Simulation summary

- bare amorphous Al2O3, surface Al atom (bonded to 4 O; 2.4 Å below the adsorbate-free surface's top heavy atom) beside reacted ZrCl4 (split into Cl3Zr (on Al and O) and Cl (on Al)), coverage 0.90 per nm²: r²SCAN+rVV10 (remark: one small patch, and a learned potential made the glass; other products may be lower) smallest bonded Al–O distance 1.73 Å, longest Al–O bond 1.80 Å